Computed values

Within r2SCAN+rVV10, a surface O atom (bonded to 2 Zr, and to Ga of the adsorbate; level with the adsorbate-free surface's top heavy atom) beside intact adsorbed GaEt3 on clean monoclinic ZrO$_2$($\bar{1}$11) slab (coverage = 0.75/nm2) is found to have a shortest bond length O-Zr of 2.02 Å, a longest bond length O-Zr of 2.08 Å and a bond length O-Ga (to the adsorbate) of 1.95 Å.